1. zincblende MnS: r²SCANh calculated bandgap 3.21 eV
2. BiCuOSe [P4/nmm]: revTPSS calculated bandgap 0.35 eV [measured: band gap = 0.82 eV (ZrSiCuAs type)]